DFT results

We ran hybrid DFT (HSE06) on a (110) thin film of InCuTiMg (ca. 11 Å thick) and found that its work function is 4.03 eV.
When the (11-20) face of rhombohedral ZrNa2TeO6 [R-3] (thickness t = 5.5 Å) is calculated with OFR2, the ionization energy is 5.78 eV.